Calculated properties

HSE06@PBE predicts that the (100) surface of stishovite (SiO2) (P42/mnm) (12.6 Å film) has an IP of 9.96 eV. Measurements on SiO2 (amorphous) find an ionisation energy of 9.4 eV.
GGA-PBE gives rocksalt NSc (110) (Fm-3m) (6.4 Å thick layer) an IP of 3.51 eV.
HSE06@PBE gives a two-dimensional (2D) nanosheet of GaInSe2 (Pmn2_1) (2 monolayers) an IP of 5.95 eV.
DFT-LDA gives a two-dimensional (2D) nanosheet of BiS3Sb3Te3 (Cm) (2 monolayers) (remark: doubtful) an IP of 4.62 eV.